* Y$_{3}$SiO (Pnma): r2SCAN meta-GGA shear modulus 56 GPa, Young's modulus 139 GPa
* elpasolite Rb$_{2}$NaFeF$_{6}$: r2SCAN+U density 4.01 g/cm³, energy above competing phases -48 meV/atom